First-principles data

* vacant O site near the interface of orthorhombic-phase Hf0.5Zr0.5O2(100) on amorphous SiO2, 1.8 Å into the orthorhombic Hf0.5Zr0.5O2 from interface 1, total charge +2, reaction: H in the O vacancy + H on a nearby anion → the vacancy + H2: HSE06 (remark: one path at one site in one model; the vacancy has moved by the end; may include a change elsewhere in the stack; not checked against measurements) reverse barrier 3.21 eV